Computed values

In experiments on CaWO4 (I41/a), the longitudinal speed of sound is 4.697 km/s (tetragonal, 293 K, Hill average of measured adiabatic single-crystal elastic constants), the transverse speed of sound is 2.466 km/s (tetragonal, 293 K, Hill average of single-crystal elastic constants) and the Debye temperature is 355 K. scheelite-type CaWO<sub>4</sub> was studied in optB86b-vdW, where its v<sub>L</sub> equals 4.60 km/s, its speed of sound (shear) equals 2.42 km/s and its Debye temperature equals 339 K.
La2MgTiO6 (space group P21/c) was studied in r2SCANh, where its calculated bandgap equals 4.64 eV.
Within MS2, CeSn3 (space group Pm-3m) is found to have a Ce spin moment of 1.00 Bohr magnetons.
When WSi2 (I4/mmm) is measured, the formation enthalpy is -92 kJ/mol (MoSi2-type, C11b, 298 K). tetragonal WSi<sub>2</sub> (space group No. 139) was studied in MS2, where its formation enthalpy equals -0.21 eV per atom.